Q: What does RPBE//rev-vdW-DF2 give for the reaction Ru(acac)2* + H* → Ru(acac)* + Hacac* on Ru(10-15) (Hacac: acetylacetone (enol), acac: acetylacetonate) (remark: this method puts whole depositions too far uphill)?
A: The energy of reaction with all species adsorbed separately is -0.07 eV.

Q: What does RPBE//r²SCAN+rVV10 give for the reaction In(CH3)3(g) → In(CH3)2* + CH3* (dissociative adsorption; In(CH3)2 goes to the As atom and CH3 to the Ga atom) at the two atoms of one dimer (bare Ga and bare As) on clean GaAs(001)-c(4×4)α (the dimer is the middle one of its block, 1.28 nm² cell) (remark: not checked against measurements)?
A: The reaction energy relative to the separated reactants is -0.67 eV.

Task: estimate the r²SCAN+rVV10//rev-vdW-DF2 result for the reaction chd* → cyclo[CH2CHCHCHCHCH]* + H* on Ru/Si-terminated CsCl-type RuSi(110) (chd: 1,3-cyclohexadiene) (remark: not checked against measurements).
Answer: energy of reaction with all species adsorbed separately 0.17 eV

Q: What does RPBE//rev-vdW-DF2 give for the reaction MoCp(CO)2(NO)* → Mo(CO)2(NO)* + (Cp)* on Mo(111) (remark: this method puts whole depositions too far uphill)?
A: The energy of reaction with all species adsorbed separately is -0.38 eV.

Q: What does r²SCAN+rVV10//rev-vdW-DF2 give for the surface step NiCl2* + SiCl3* → NiCl* + SiCl4* on the silicon-terminated (111) face of NiSi2 (remark: this method puts whole depositions too far uphill)?
A: The energy of reaction with all species adsorbed separately is 0.03 eV.

Q: What does RPBE//rev-vdW-DF2 give for splitting of chemisorbed CH3CHCH into adsorbed CH2CHCH and a hydrogen adatom on Al-terminated RuAl(100) (remark: not checked against measurements)?
A: The energy of reaction with all species adsorbed separately is 0.32 eV.

Q: What does RPBE//r²SCAN+rVV10 give for the reaction O-Hf(C5H5)(NMe2)2* + iPrOH → O-Hf(C5H5)(NMe2)(OiPr)* + HNMe2 (co-reactant's ligand exchange; following O-H* + HfCp(NMe2)3 → O-Hf(C5H5)(NMe2)2* + HNMe2; the grafted Hf is bonded to one O of the surface) on α-cristobalite SiO2(101) with single silanols (one OH per surface Si) at 4.9 per nm² (1.63 nm² supercell) (remark: not checked against measurements; other bonds change too)?
A: The overall reaction energy, from separated reactants to separated products is -0.93 eV, the energy of the adsorbed products relative to the separated reactants, before desorption is 0.00 eV and the energy needed to release the adsorbed product into the gas phase is -0.93 eV.

Q: What does r²SCAN+rVV10//rev-vdW-DF2 give for CH2CHCHC(a) → CHCHCHC(a) + H(a) on Al3Sc(111)-Al/Sc (remark: not checked against measurements)?
A: The energy of reaction with all species adsorbed separately is -0.37 eV.